Computed values

Within r²SCAN, Ru (Fm-3m) (tensile loading in the [211] direction, uniaxial stress state) (remark: not checked against measurements; in r2SCAN an instability sets in before the peak) is found to have an engineering tensile strain at peak stress of 19 %. The carbon-lanthanum pair (C(O)–La(Zr)) in monoclinic ZrO2 (charge 0, at a 4-fold site of O, C1 symmetry, atom: the defect's C, with 1 O, 3 Zr and 1 La as neighbours) was studied in r²SCAN, where its highest single-atom vibrational wavenumber with all other atoms frozen equals 826 cm^-1, its Einstein wavenumber along the intermediate principal axis (all other atoms fixed) equals 766 cm^-1 and its Einstein wavenumber along the softest principal axis (all other atoms fixed) equals 430 cm^-1. CF3C(O)CC(CF3)O loss from adsorbed Cu(CF3C(O)CC(CF3)O) to give Cu* + CF3C(O)CC(CF3)O* on Al/Cu-terminated η2-CuAl(001) (b < c < a setting) was studied in optB88-vdW//rev-vdW-DF2 (remark: the same calculation in rev-vdW-DF2 missed its lab check; an earlier saddle may be higher), where its activation energy from the adsorbed reactant equals 0.22 eV. Chromium diffusing by the vacancy mechanism in ZrSi2 (Cmcm) (replacing Zr, paired with a vacancy on the Zr sublattice, axis lengths c < a < b) was studied in PBEsol on r2SCAN geometries, where its local magnetic moment on Cr in the transition state equals 1.13 μB. the SnCl2·CH3CH(CH3)OH reactant complex preceding gas-phase protolysis to Sn(CH3CH(CH3)O)Cl + HCl (singlet spin state) was studied in ωB97X-D3(BJ), where its S_rel (298 K, 1 bar, separated reactants as zero) equals -165.3 J/(mol K) and its Σq_Hirshfeld (atoms of reactant 1) equals -0.21 e. The reaction Sn(OCH3)2* + F* + CH3OH(g) → Sn(OCH3)3* + HF(g) at a top Sn atom (originally bonded to 5 O and 1 F) on fluorinated (110) surface of rutile SnO2 bearing 9.3 F atoms per nm² (cell area 1.29 nm²) was studied in HSE06-D3(BJ)//r2SCAN+rVV10 (remark: not checked against measurements; a state may be metastable; sensitive to the slab's thickness; the last uptake includes an O atom's return to its site), where its reaction energy of the ligand's uptake equals 1.32 eV. Within HISS, Ge on Ga's site next to a vacancy of Ga in wurtzite GaN (P63mc) (net spin 3 μB at charge +1 and 2 μB at charge 0) (remark: the spin is unsure; such barriers missed their lab check, and real ones can be far lower) is found to have a Marcus activation energy for electron capture by the defect in charge state +1 of 1.27 eV, an Eb,p (classical, CC diagram, q = 0 before capture) of 0.20 eV and a Marcus hole-capture barrier, q = 0 of 0.18 eV. Within ωB97X-D3(BJ), the ligand redistribution Sn(C2H5)Cl(g) + Zn(C2H5)2(g) → Sn(C2H5)2(g) + Zn(C2H5)Cl(g) is found to have an entropy change of the reaction at 298 K and 1 bar of -16.4 J/(mol K) and a change in zero-point energy on reaction of -0.6 kJ/mol. Within r2SCAN+rVV10, tetragonal (P42/nmc) ZrO2 with Y on 6.25% of the cation sites and V on 6.25% of the cation sites (stress-free, one quasi-random Zr28Y2V2O64 cell) is found to have a CN_eff(Y) of 7.7, an average bond distance of Y to its bonded neighbors of 2.313 Å, a CN_eff(Zr) of 6.5, an average bond distance of Zr to its bonded neighbors of 2.146 Å, a CN_eff(V) of 4.0 and an average bond distance of V to its bonded neighbors of 1.744 Å. Within harmonic transition-state theory on r2SCAN+rVV10//rev-vdW-DF2, the dissociation of adsorbed N2H4 into 2 adsorbed NH2 on Ir(211) at an acac precoverage of 1.6 nm⁻² (1.82 nm² cell, acac: acetylacetonate) (remark: the same calculation in rev-vdW-DF2 missed its lab check on clean surfaces' barriers; the layer has a lower arrangement that the search missed; the layer rearranges into a higher form than its reference, and a lower one may exist; the search may have missed a lower arrangement of the layer; any barrier to entering the layer is left out) is found to have a base-10 logarithm of the reaction probability per incident gas molecule at 300 °C, if not blocked by the layer of 0.0. the reaction Mo(CH2CHCH2)Cp(CO)2* + O* → MoCp(CO)2* + CH2CH(CH2)O* on Mo(321) was studied in rev-vdW-DF2 (remark: this method missed its lab check; an adsorbate's ring lies on the surface, and has nearly left its metal; the path may rise further; the barrier may be far too high, as the path may not begin at the reactant's lowest pose; only an estimate, as no saddle converged), where its activation energy Ea (reference: reactants adsorbed separately) equals 1.79 eV. Within HSE06-D3(BJ)//r2SCAN+rVV10, the reaction N-GaMe2* + NH3 + NH3 → N-GaMe(NH2)* + CH4 + NH3 (co-reactant's ligand exchange; following N-H* + GaMe3 → N-GaMe2* + CH4; the grafted Ga is bonded to one N and one NH2 of the surface) on β-Si3N4(0001) with 6.0 NH2 and 6.0 NH per nm² (1.50 nm² cell) (remark: not checked against measurements) is found to have an Eco-ads (both molecules, before reaction), negative if bound of -0.85 eV, a net energy change from isolated reactants to isolated products at the most favorable site examined of -0.85 eV and a ΔE (separated reactants → adsorbed products, before desorption) of -0.89 eV. Within HSE06 on r2SCAN geometries, a Ga atom (neighbours O at 1.83, 1.84 and 1.85 Å; H at 1.66 Å; nearest metal Ga at 3.05 Å; 1.66 Å from the defect) at an O vacancy holding one H (charge 0; as H on metal; the missing O was bonded to 3 Ga; nearest metals Ga at 1.6 Å, Ga at 2.0 Å, Ga at 2.1 Å, Zn at 3.2 Å and Zn at 3.3 Å) in a-GaZnO (Ga:Zn = 1:1) (remark: not checked against measurements; a learned potential made the glass; it may ionize in a larger cell; this method's Ga and In couplings were 30 to 70% too small in two measured radicals; the isotropic part lacks core polarization; this form is never the stable one in HSE06) is found to have a ⁶⁹Ga isotropic hyperfine coupling constant of 600 MHz, a smallest-magnitude principal component of the ⁶⁹Ga HFC tensor of 563 MHz, a principal value of A(⁶⁹Ga) with the second-largest magnitude of 565 MHz and a ⁶⁹Ga HFC tensor principal value of greatest magnitude of 672 MHz. Within GGA-PBEsol, W substituting for Ir at the Σ5 (310)[001] symmetric tilt grain boundary in CsCl-type IrAl (one solute atom per 0.85 nm²) (remark: not checked against measurements) is found to have a lowest segregation energy, referenced to a substitutional site in bulk IrAl (negative values favour segregation) of -0.35 eV. molybdenum at the coincidence interface joining Rh(111) to bcc Ta(110) (0.75 nm² of interface per solute atom, supercell with 6:5 surface cells, rotation angle 19.5°, in-plane strains in Ta of -0.4% and -2.4%) was studied in r²SCAN (remark: not checked against measurements; an idealized interface, with no sites tried inside the Ta; the host has moments that may be an artifact; the conductor would break within itself first), where its surface segregation energy E_seg^surf relative to substitution in bulk Rh, solute on the Rh fracture surface (negative if bound) equals -0.38 eV. Within LAK + Landauer transport, Ru at the Σ11 [1-10] symmetric tilt grain boundary with (332) boundary plane in fcc Cu (solute in place of Cu, solute density per area 3.34 nm⁻²) (remark: the same calculation in r2SCAN missed its lab check on pure metals' clean boundaries; may not be converged) is found to have an impurity-induced excess boundary resistance (resistance × area) of 0.215 fΩ m², a RA product of 0.402 fΩ m², a 1 − T̄ (T̄ = mean electron transmission probability) of 31.1 % and a Landauer–Büttiker conductance per unit area of 0.7732 ×10¹⁵ S/m². Within RPBE//rev-vdW-DF2, the formation of TaNCl2* and CH4* from Ta(CH3)NCl2* and H* on the nitrogen-terminated (10-11) facet of ε-TaN (remark: this method puts whole depositions too far uphill) is found to have an energy of reaction with all species adsorbed separately of 0.13 eV. Within r2SCAN on HSE06 geometries, the beryllium-calcium pair (Be(Ga)–Ca(Ga)) in β-Ga2O3 (C2/m) (charge -1, spin 1/2, on the Ga site with 4 O at a mean 1.84 Å and the Ga site with 6 O at a mean 2.00 Å, about C1 symmetry, nucleus: Ga with 6 O at 1.92 to 2.06 Å, 2.06 Å from the atom with the most spin) (remark: the isotropic part lacks core polarization; in a test radical the isotropic part was over 25% off the all-electron value) is found to have an A_iso(⁶⁹Ga) of -48.2 MHz and a ⁶⁹Ga anisotropic hyperfine parameter b (A∥ = a + 2b) of 0.45 MHz. the amorphous phase of W72N18O10 (prepared by the melt-quenching technique) was studied in GGA-PBEsol (remark: a learned potential made the glass), where its minimum O–O interatomic distance equals 2.33 Å, its shortest O–N nearest-neighbor distance equals 2.37 Å, its shortest O–W nearest-neighbor distance equals 1.88 Å, its minimum N–N interatomic distance equals 2.38 Å, its shortest N–W nearest-neighbor distance equals 1.87 Å and its minimum W–W interatomic distance equals 2.42 Å. A Zn atom (bonded to 4 O; 2.39 Å from the defect) at interstitial H (charge +1; as a hydroxyl; nearest metals Zn at 2.4 Å, Zn at 2.4 Å, Zn at 2.6 Å, Ga at 2.8 Å and Zn at 2.8 Å) in amorphous In-Ga-Zn oxide (In:Ga:Zn = 1:3:6) was studied in LAK on r2SCAN geometries (remark: such values missed their lab check; a learned potential made the glass; includes a lasting rearrangement of the glass), where its ⁶⁷Zn NMR quadrupolar coupling parameter C_Q equals -28.1 MHz. Within rev-vdW-DF2, WCl5 on clean Ti(0001) (molecular adsorption, coverage 0.84 nm⁻²) (remark: the same calculation in r2SCAN+rVV10 missed its lab check; the program warned about an electronic state; at best metastable, as a reacted form is lower in r2SCAN+rVV10) is found to have an adsorption energy (negative if bound) of -8.11 eV. A metal with a share of the trapped electrons at an O vacancy holding one H (charge -1; with two electrons trapped on metals) in a-InGaO (In:Ga = 1:2) was studied in r²SCAN (remark: such values missed their lab check, which had only other elements; a learned potential made the glass; some sites may ionize in a larger cell; some sites aren't minima in HSE06; some sites include a lasting rearrangement of the glass; most sites are probably less stable than at charge +1), where its mean absolute nuclear quadrupole coupling constant C_Q of indium-115 across the 6 sites with 5 bonded oxygen neighbours equals 249 MHz. Within HSE06 on r2SCAN geometries, a Zn atom (bonded to 4 O; 3.76 Å from the defect) at an O vacancy holding two H (charge 0; as two H on metals; the missing O was bonded to 2 In and 2 Zn; nearest metals Zn at 2.1 Å, Zn at 2.1 Å, In at 2.2 Å, In at 2.8 Å and Zn at 3.2 Å) in a-InZnO (In:Zn = 1:5) (remark: such values missed their lab check; a learned potential made the glass) is found to have a ⁶⁷Zn NMR quadrupolar coupling parameter C_Q of 25.2 MHz. Within HISS, the calcium-vacancy pair (Ca(Al)–V(N)) in wurtzite AlN (P6_3mc) (total magnetic moment 1 μB for q = -1 and 0 μB for q = -2) is found to have a configuration coordinate displacement ΔQ for the -1/-2 transition of 1.34 amu^½ Å and a largest atom displacement on changing charge state, -1/-2 of 0.12 Å.